Computed values

Zn_3 cluster on monolayer MoSe2, lowest form found, unreacted with the surface
functional: rev-vdW-DF2
remark: the same calculation in r2SCAN+rVV10 missed its lab check; a cluster changed between flat and heaped in this method; the heaped form may be barely stable, or a saddle
energy released per atom when isolated adatoms aggregate into the cluster (positive if exothermic): 0.13 eV
binding energy of one atom to the rest of the adsorbed cluster, relative to an isolated adatom (positive if bound): 0.29 eV
E_form per atom (vs. bulk metal): 0.82 eV
cohesive energy per atom of the adsorbed cluster, including its bonding to the surface, vs. free atoms (positive = bound): 0.29 eV